First-principles data

V2Ni (space group Fm-3m), at 12 GPa; PBE; lowest Γ-point phonon frequency excluding acoustic modes (imaginary reported as negative): 249.5 cm⁻¹
Au2ClI (space group Amm2); LDA; lowest Γ-point phonon frequency excluding acoustic modes (imaginary reported as negative): 14.63 cm⁻¹
ZnCdSe2 (space group P3m1), +1% (0001) biaxial strain; Stillinger-Weber (force field); lowest Γ-point phonon frequency excluding acoustic modes (imaginary reported as negative): 72.72 cm⁻¹
aluminum fluoride (AlF3) (space group Pm-3m); PBE; lowest Γ-point phonon frequency excluding acoustic modes (imaginary reported as negative): 216.7 cm⁻¹; one-third of the trace of the high-frequency dielectric tensor: 1.895; direction-averaged n(0): 1.376; birefringence n∥ − n⊥ relative to the optic axis: 0.000; vs expt.: AlF3 (triclinic): refractive index = 1.38 (at 589 nm)
MoW3O12 (space group P4), -1% (001) biaxial strain; PET-OMAD-S (machine-learned potential); lowest Γ-point phonon frequency excluding acoustic modes (imaginary reported as negative): -93.21 cm⁻¹
Be4Se3S (space group P-43m), -2% (111) biaxial strain; PET-OMat-S (machine-learned potential); lowest Γ-point phonon frequency excluding acoustic modes (imaginary reported as negative): 140.9 cm⁻¹
normal spinel magnesium orthostannate; PBE; lowest Γ-point phonon frequency excluding acoustic modes (imaginary reported as negative): 143.1 cm⁻¹; one-third of the trace of the high-frequency dielectric tensor: 3.872; direction-averaged n(0): 1.968; birefringence n∥ − n⊥ relative to the optic axis: 0.000
Ta3Al2C3Si2 (space group R3m); PET-OMAD-S (machine-learned potential); lowest Γ-point phonon frequency excluding acoustic modes (imaginary reported as negative): 46.66 cm⁻¹
In2AlP2Sb (space group I-4m2), +1.5% biaxial strain in the (001) plane, other dimensions held; PBE; lowest Γ-point phonon frequency excluding acoustic modes (imaginary reported as negative): 44.44 cm⁻¹
chalcopyrite zinc tin arsenide, pressurized to 6 GPa; revPBE; lowest Γ-point phonon frequency excluding acoustic modes (imaginary reported as negative): 38.05 cm⁻¹
BaHfZn2 (space group P4/mmm), -2% uniaxial strain along [110]; SevenNet-l3i5 (machine-learned potential) (remark: doubtful: it relaxed to a cell whose proportions differ from the given one's by over 8%); lowest Γ-point phonon frequency excluding acoustic modes (imaginary reported as negative): 61.31 cm⁻¹
B2AsSb (space group P3m1); PBEsol; lowest Γ-point phonon frequency excluding acoustic modes (imaginary reported as negative): 104.8 cm⁻¹
hcp ruthenium (space group P6_3/mmc); optB86b-vdW; lowest Γ-point phonon frequency excluding acoustic modes (imaginary reported as negative): 192.2 cm⁻¹
CdNiBa2C6 (space group Fm-3m); MACE-MPA-0 (machine-learned potential); lowest Γ-point phonon frequency excluding acoustic modes (imaginary reported as negative): -224.7 cm⁻¹
fluorite titanium dioxide (space group Fm-3m); PBE; lowest Γ-point phonon frequency excluding acoustic modes (imaginary reported as negative): -93.51 cm⁻¹
scandium tantalate (ScTaO4) (space group Cmc2_1); SevenNet-l3i5 (machine-learned potential); lowest Γ-point phonon frequency excluding acoustic modes (imaginary reported as negative): 28.16 cm⁻¹
Ag3Al (space group Pm-3m); PBE; lowest Γ-point phonon frequency excluding acoustic modes (imaginary reported as negative): 86.51 cm⁻¹
wurtzite zinc oxide; LDA; lowest Γ-point phonon frequency excluding acoustic modes (imaginary reported as negative): 94.64 cm⁻¹
PbIn2 (space group Fd-3m); PET-OMat-S (machine-learned potential); lowest Γ-point phonon frequency excluding acoustic modes (imaginary reported as negative): -32.43 cm⁻¹
B1 lead selenide, +1% (111) biaxial strain; PBE; lowest Γ-point phonon frequency excluding acoustic modes (imaginary reported as negative): 17.23 cm⁻¹
TiBaTe2H2 (space group Pmm2), +1.5% (100) biaxial strain; SevenNet-0 (machine-learned potential); lowest Γ-point phonon frequency excluding acoustic modes (imaginary reported as negative): -104.5 cm⁻¹
NbHfN2 (space group P-6m2), pressurized to 10 GPa; PBEsol; lowest Γ-point phonon frequency excluding acoustic modes (imaginary reported as negative): 155.1 cm⁻¹
TaWSi2 (space group P-6m2); PBE; lowest Γ-point phonon frequency excluding acoustic modes (imaginary reported as negative): 127.1 cm⁻¹
LaB6 (space group Pm-3m); LDA; lowest Γ-point phonon frequency excluding acoustic modes (imaginary reported as negative): 189.2 cm⁻¹
CuNi2Co (space group R3m); MACE-MPA-0 (machine-learned potential); lowest Γ-point phonon frequency excluding acoustic modes (imaginary reported as negative): 91.59 cm⁻¹
NiPt2Co (space group Pmm2); EAM (force field); lowest Γ-point phonon frequency excluding acoustic modes (imaginary reported as negative): 80.33 cm⁻¹
AlY2P3 (space group P-6m2); PET-OMAD-S (machine-learned potential); lowest Γ-point phonon frequency excluding acoustic modes (imaginary reported as negative): 68.21 cm⁻¹
HgSrPBr (space group Pmm2), -1% [001] uniaxial strain; PBE; lowest Γ-point phonon frequency excluding acoustic modes (imaginary reported as negative): 35.46 cm⁻¹
Ge7Si (space group P3m1), -0.75% uniaxial strain along [11-20]; GFN1-xTB (tight binding); lowest Γ-point phonon frequency excluding acoustic modes (imaginary reported as negative): 41.62 cm⁻¹
Ga3Y (space group Pm-3m); PET-OMAD-S (machine-learned potential); lowest Γ-point phonon frequency excluding acoustic modes (imaginary reported as negative): 86.33 cm⁻¹
rutile SnO2 (space group P42/mnm), +1.6% uniaxial strain along [001], other dimensions held; MACE-MPA-0 (machine-learned potential); lowest Γ-point phonon frequency excluding acoustic modes (imaginary reported as negative): 122.0 cm⁻¹
PdRb2Te2 (space group Immm), -1.5% (001) biaxial strain; LDA; lowest Γ-point phonon frequency excluding acoustic modes (imaginary reported as negative): 42.83 cm⁻¹